{"formula": "K2LaYO4", "sg": "No. 10", "xc": "revTPSS", "remark": "doubtful", "mean electron effective mass [electron masses]": 0.77}
{"formula": "C28H24N2O4S4", "sg": "No. 2", "xc": "r²SCAN+D3(BJ)", "remark": "doubtful", "mean electron effective mass [electron masses]": 2.21}